When lithium nickel dioxide in P2₁/m is calculated with r2SCAN+U, the volume is 8 A^3/atom. When InRe₅Y₃ in P6₃/mmc is calculated with r2SCAN, the volume is 19 A^3/atom.